Simulation summary

Na2HgO2 in I4/mmm by PW91 (remark: doubtful) => harmonic mean of the directional hole effective masses 1.943 m0